First-principles data

[r2SCAN] NaIn(AsO4)F in C2/c, monoclinic: theoretical density = 4.58 g cm⁻³